First-principles data

r2SCAN meta-GGA run on As vacancy near the HfO2/In-terminated InAs(001) interface, InAs side of interface 1 (upper cation-terminated (001) face, against HfO2), 8.1 Å deep, coordinated by 4 In (remark: one site in one model; includes a wider rearrangement of the stack; not converged with the cell's size; the same calculation in HSE06 missed its lab check) finished: spacing of the (q/q−1) and (q+1/q) charge transition levels, U_eff = ε(q/q−1) − ε(q+1/q), at q = -2 = -0.14 eV, spacing of the (q/q−1) and (q+1/q) charge transition levels, U_eff = ε(q/q−1) − ε(q+1/q), at q = -3 = 0.69 eV
r2SCAN meta-GGA run on a-In-Ga-O (In:Ga = 1:1) containing an F_i defect, per-site values, averaged (remark: a learned potential made the glass; not checked against measurements; a lower hop is often missed; one hop doesn't show how mobile it is) finished: minimum F jump barrier, charge state -1 = 0.99 eV
HSE06 hybrid DFT run on 4H-carborundum, (C_i + H_i) complex, total magnetic moment 1 μB for q = 0 and 0 μB for q = -1, metastable configuration at q = -1 finished: mass-weighted displacement ΔQ between charge states 0 and -1 = 0.60 amu^½ Å, largest atomic displacement between the 0 and -1 charge states = 0.05 Å
binary-encounter-Bethe (BEB) theory on G0W0 levels//ωB97X-D3(BJ) run on gaseous AlHF, name: fluorohydridoaluminium (remark: this method missed its lab check) finished: peak value of the total electron ionisation cross-section Q_ion = 4.61 Å²
LC-ωPBE-D3(BJ)/SMD//B3LYP-D4 run on Si–Ge oxidation by H2O2(aq) in SiGe modeled as the Si(OH)3-Ge(GeH3)3 cluster, 3 more waters included explicitly, 1 mol dm⁻³ etchant, oxidation proceeds stepwise (remark: this method missed its lab check; in ωB97M-V/SMD it lies below a neighboring minimum, so is no barrier from that side) finished: Gibbs free energy of the first transition state (Si-O bond formation and H transfer) relative to the separated reactants at 25 °C = 68.3 kJ mol⁻¹
rev-vdW-DF2//r²SCAN+rVV10 run on initially bare Ag(100), after adsorbing 6.0 F per nm², reaction HF(g) → F(surface) + 1/2 H2(g), 1.33 nm² cell (remark: r2SCAN+rVV10 missed its lab check) finished: mean differential reaction energy over the range from zero to this coverage = 0.11 eV
HSE06 hybrid DFT run on diamond cubic elemental silicon, (Pt_Si + Te_Si) complex, most stable geometry for each charge state finished: Fermi level above EV at which the stable charge state changes between +2 and +1, for a hydrostatic volume change of -1.5% = 0.267 eV, Fermi level above EV at which the stable charge state changes between +2 and +1, for a hydrostatic volume change of +1.5% = 0.268 eV, (+2/+1) transition level above the valence band maximum under -2% biaxial (001) in-plane strain, for the lowest-energy orientation = 0.110 eV, (+2/+1) transition level above the valence band maximum under +2% biaxial (001) in-plane strain, for the lowest-energy orientation = 0.020 eV, (+2/+1) charge transition level above the VBM at -1% strain under uniaxial stress along [110], most favorable defect orientation = 0.163 eV, (+2/+1) charge transition level above the VBM at +1% strain under uniaxial stress along [110], most favorable defect orientation = 0.245 eV
r²SCAN on HSE06 geometries run on tetragonal germanium(IV) oxide, (Al_Ge + Al_Ge) complex, charge -1, spin 1/2, about Cs symmetry, nucleus: Al with 6 O at 1.84 to 2.01 Å, part of the defect, 2.01 Å from the atom with the most spin (remark: the isotropic part lacks core polarization) finished: isotropic hyperfine parameter a for ²⁷Al = -12.2 MHz, ²⁷Al dipolar hyperfine coupling b (A∥ = a_iso + 2b) = 0.53 MHz
r²SCAN+rVV10 with HSE06 band edges + a hydrogenic model with r²SCAN's band mass run on galena (lead monosulfide), As_S (remark: spin-orbit coupling matters here, and is left out; this method missed its lab check) finished: (0/1-) defect level above the top of the valence band = 0.00 eV, (0/1-) defect level below the bottom of the conduction band = 0.80 eV
r²SCAN-D4/SMD//B3LYP-D4 run on the aqueous cleavage of the Si-H bond of SiH2(OH)-H by water, 3 further explicit waters, in pure water, an alternative to the lowest path found, direct path with no adduct (remark: this method missed its lab check) finished: Δ‡G at 25 °C (greatest increase from the reactants or any preceding local minimum) = 85.8 kJ mol⁻¹
RPBE//rev-vdW-DF2 run on reaction Ir(MeCp)(cod)* → Ir(cod)* + (MeCp)* on Ir(111) precovered with 7.4 O per nm², 1.61 nm² cell, cod: 1,5-cyclooctadiene (remark: DFT didn't follow the whole path; it binds differently on the clean surface; the clean surface's value is doubtful) finished: transition-state energy relative to that on the clean surface, both referenced to the gas phase = 0.33 eV
r²SCAN+rVV10//rev-vdW-DF2 run on CH3CH2OH adsorbed on CH2CHCH2-precovered Ru(0001) with 2.9 CH2CHCH2 per nm², surface cell area 1.02 nm² (remark: the same calculation in rev-vdW-DF2 missed its lab check on clean surfaces; it binds differently on the clean surface) finished: adsorption energy penalty vs. the clean surface (positive = weaker binding) = 0.26 eV
r2SCAN meta-GGA run on monoclinic P21/c Hf0.5Zr0.5O2 doped with 12.5% Ti on the cation sites, 0% biaxial strain relative to the polar phase's (001) plane, lowest-energy orientation for this phase, one Hf14Zr14Ti4O64 SQS cell (remark: not checked against measurements) finished: energy referenced to the polar Pca21 film = -46.5 meV per formula unit
G₀W₀@r²SCAN + r²SCAN relaxation energies run on zinc-blende AlP (F-43m), Pd on Al's site (remark: less sure for a partly filled d or f shell; not converged with the cell's size; not checked against measurements) finished: (1+/0) defect level above the top of the valence band = 0.70 eV
r2SCAN meta-GGA run on Si(001) surface covered with Si2N2O, Si dangling bond (backed by three Si, a centre of the Pb family) with N in place of the Si near the interface, 0.9 angstroms inside the silicon from interface 1 (remark: one site in one model; one charge is only metastable; a nearby site is lower; a lower state of another sort isn't counted; the same calculation in HSE06 missed its lab check) finished: thermodynamic charge-state transition energy (+1/0) from the top of the silicon valence band = -0.40 eV
GGA-PBEsol run on Zn solute atom at the [1-10]-axis Σ3 symmetric tilt CSL boundary on the (112) plane of bcc W, one segregated atom for every 0.74 nm² of boundary (remark: only its sign in r2SCAN was checked against measurements) finished: Rice-Wang strengthening energy per solute atom (positive = strengthening, negative = embrittling), solute left at its as-cleaved site = -1.34 eV
GGA-PBEsol run on hydroxylated (-111)-oriented monoclinic ZrO2 surface with 4.5 × 10¹⁴ bridging OH/cm², band of the antisymmetric Si-C stretch of CH3 bonded to Si (mixed with the rock of CH3 bonded to Si; 2 modes per cell) at the reacting site after the step O-H* + SiMe3(NMe2) → O-SiMe3* + HNMe2, cell area 1.3 nm² (remark: not checked against measurements; the product may have lower forms) finished: IIR per cell (E ⊥ surface) = 0.2 km/mol
optB88-vdW//rev-vdW-DF2 run on SiHCl3* → SiHCl2* + Cl*, Co/Si-terminated CoSi(100), 2.6 acac nm⁻² precoverage, 1.56 nm² cell, acac: acetylacetonate (remark: the same calculation in rev-vdW-DF2 missed its lab check on clean surfaces' barriers; a lower path may have been missed; DFT didn't follow the whole path) finished: activation energy from the adsorbed reactant = 1.08 eV, reverse reaction barrier with respect to separately adsorbed products = 1.90 eV, energy of the activated complex relative to the reactant in the gas phase = 0.38 eV
HSE06 on r²SCAN geometries run on amorphous GaZnO_x (Ga/Zn = 1/1), O atom (bonded to 1 Ga and 3 Zn; 3.48 Å from the defect) at an O vacancy (charge +2; the missing O was bonded to 2 Ga and 1 Zn; nearest metals Zn at 2.1 Å, Ga at 2.1 Å, Ga at 2.5 Å, Ga at 3.1 Å and Ga at 3.7 Å) (remark: such values missed their lab check; a learned potential made the glass; includes a lasting rearrangement of the glass) finished: ¹⁷O quadrupolar coupling constant C_Q = -3.24 MHz
TASK on r²SCAN geometries run on Sn-substituted anatase TiO2 (I41/amd) ([Sn] = 4.6×10²⁰ cm⁻³, 1.56% of Ti sites), non-SOC calculation, ordered array of neutral impurities, host at its undoped r2SCAN lattice constants (remark: the same calculation in HSE06 missed its lab check) finished: calculated bandgap shift upon doping, measured between the host-like band edges = 0.029 eV
r²SCAN+rVV10//rev-vdW-DF2 run on solid Fe(C5H4Cl)2 (C5H4Cl has SMILES Clc1cc[cH-]c1), molecular crystal in the C2/c structure, primitive cell of 2 formula units (remark: the same calculation in rev-vdW-DF2 missed its lab check on differences between like compounds; melting and decomposition are ignored) finished: log10 of the vapor pressure in Pa at 25 °C = -1.6, log10 of the vapor pressure in Pa at 50 °C = -0.2, log10 of the vapor pressure in Pa at 100 °C = 1.9, log10 of the vapor pressure in Pa at 150 °C = 3.5, solid–vapour equilibrium temperature at 1 Torr = 379 K
PBEsol on HSE06 geometries run on hexagonal lanthanum sesquioxide (P-3m1), Y_La, q = -1, S = 1/2, approximate Cs symmetry (remark: the defect's images may have set the spin's place) finished: total spin population on the La atoms = 0.50 electrons, total spin population on the O atoms = 0.44 electrons, total spin population on the Y atoms = 0.06 electrons
r²SCAN ΔSCF on r²SCAN+rVV10 geometries run on non-crystalline Si2N2O with 1.7 NH2, 3.4 OH and 3.4 NH terminations per nm², F atom (in CF2; bonded to C; one of 2 alike) of reacted CF2 (inserted into a surface Si-N bond), θ = 0.85 nm⁻² (remark: its lab check passed, but had no case like this; one small patch, and a learned potential made the glass; the surface is metastable, as it has a lower form; other products may be lower) finished: F 1s binding energy (referenced to the vacuum level of the adsorbate-free surface, calibrated to one measured line) = 691.16 eV
HSE06 ΔSCF on r²SCAN geometries run on amorphous In-Ga-Zn oxide (In:Ga:Zn = 2:1:2), nearest metal to an H on metal at an O vacancy holding one H (charge +1) (remark: not checked against measurements; a learned potential made the glass; without the cell's charged background, about 0.2 eV higher per unit of positive charge; some sites include a lasting rearrangement of the glass) finished: mean Zn 2p core-level binding-energy shift over 8 Zn sites (relative to the Zn mean in the defect-free film) = 0.39 eV, ΔEB(Zn 2p) relative to the Zn average in the defect-free film (minimum of 8 Zn sites) = 0.04 eV, shift in Zn 2p core-electron binding energy (ΔCEBE) from the Zn average of the film without defects, maximum of 8 zinc sites = 0.70 eV